Simulation summary

We ran r²SCAN on alpha-SrSiO3 (C2/c) (+3.6% biaxial strain in the (001) plane) (remark: doubtful: two programs disagree under PBEsol) and found that its ΔE vs. the undeformed cell is 12.26 meV per atom.

When Li₂ScGaSe₄ (I-4, #82) is calculated with PBEsol (remark: doubtful), the hole effective mass mh* harmonically averaged over directions is 1.272 m₀.

We ran r²SCAN on KLiMg₂Bi₂ (P4mm, #99) (remark: doubtful) and found that its hole effective mass mh* harmonically averaged over directions is 0.369 m₀.

We ran HSE06+D3(BJ) on Pd₃TeS₃Se₂ (P3m1, #156) and found that its formation energy from the elements is -0.3 eV atom⁻¹.

When Ta₄C₂SiGe (P-6m2, #187) is calculated with HSE06, the incompressibility is 233 GPa.

We ran LDA on Sc₂InC (R-3m, #166) (remark: doubtful: it includes the strain energy of another functional's geometry) and found that its formation energy from the elements is -0.6 eV atom⁻¹.

When Nd₂AuZnSi₂ (P-6m2, #187) (at 4 gigapascals) is calculated with HSE03 (remark: doubtful: the run may have ended in a false, metastable or unconverged electronic or spin state), the atomic volume is 22 Å³ per atom.

When Ba₂PoTe (P4/mmm, #123) is calculated with optPBE-vdW, the atomic volume is 46 Å³ per atom.

We ran HISS on Zn₃In₃As₂PTe₃ (Cm, #8) and found that its hole effective mass mh* harmonically averaged over directions is 0.188 m₀, its arithmetic mean of the Voigt and Reuss shear moduli is 30.44 GPa, its E_VRH is 77.99 GPa, its highest phonon frequency at q = 0 for the cell used in the calculation is 332.7 1/cm, its alloy formation enthalpy from the R3m parent compounds ZnInAsTe and ZnInPTe is 0.002 meV per atom and its Poisson's ratio (Voigt–Reuss–Hill average) is 0.281.

We ran HSE06 on MgGa₂SiN₄ (Pmm2, #25) (keeping the MgGa₂GeN₄ lattice) and found that its calculated Eg (direct) is 2.714 eV.

When Ti₂V₂Ir (I4/mmm, #139) is calculated with LDA, the near-Fermi-level density of states (DOS, window half-width ≈ 0.2 eV) is 0.956 states/eV per atom.

When AgZnAlTe₃ (Cm, #8) is calculated with HSE06, the atomic volume is 30 Å³ per atom.

We ran LDA on Cu₂GaTlS₄ (I-42m, #121) and found that its atomic volume is 19 Å³ per atom.

We ran HSE12+SOC on Y2NBi (P4/nmm) (-1% biaxial strain in the (110) plane) and found that its near-Fermi-level density of states (DOS, window half-width ≈ 0.2 eV) is 0.025 states/eV per atom, its ΔE vs. the undeformed cell is 2.882 meV per atom and its average in-plane stress (σxx + σyy)/2 (tensile > 0) is -2.038 GPa.

We ran PBEsol on Sn3As2S6 (P-3) and found that its a-axis lattice constant is 6.924 Å, its c-axis lattice parameter is 6.512 Å, its theoretical density is 4.289 g/cc, its average nearest-neighbor distance ⟨dNN⟩ is 2.445 Å and its average distance from S to the nearest atom is 2.288 Å.

We ran PBEsol on Hf₄AgC₂S (P-6m2, #187) and found that its incompressibility is 157 GPa.